DFT results

According to DFT-r2SCAN, MgB2O(OH)6 in P42/n has a C16 of -0.9 GPa.